Compound	Symmetry	Functional	Calculated Eg [eV]
ZrRhBi	F-43m	hybrid DFT (HSE06)	1.36
ordered In0.5Al0.5P0.125As0.875	R3m, No. 160	AM05	0.52
Ag2SrI4	C2/m, No. 12	hybrid DFT (HSE06)	3.56
CsTiO6Cl	P312	r2SCAN-L	1.20